First-principles data

Q: What does DFT (LDA) give for CuRu in P4/mmm (remark: doubtful: it includes the strain energy of another functional's geometry)?
A: The mixing enthalpy (reference states: Cu and Ru, both in space group Fm-3m) is 340.7 meV atom⁻¹.

Q: What does DFT (r2SCAN) give for Cu3Ru in Pm-3m (remark: doubtful: it includes the strain energy of another functional's geometry)?
A: The mixing enthalpy (reference states: Cu and Ru, both in space group Fm-3m) is 261.6 meV atom⁻¹.